Crystal, System, Functional, Remark, net Ir growth per cycle at 300 °C [atoms/nm²], net Ir growth per cycle at 400 °C [atoms/nm²]
"AB-type thermal ALD process for Ir on Ir(211) (A = Ir(C2H4)2Cp, B = N2H4)", "doses: 10 Pa for 2 s then 100 Pa for 10 s, with 5 s purges", a mean-field microkinetic model on RPBE//rev-vdW-DF2 (worse than guessing on published processes), "this model missed its lab check; every site acts as a step edge in the model; the precursor already loosens a ligand as it lands; the model has no sink for the precursor's carbon, so any that stays limits growth; self-limited growth", 12, 5.5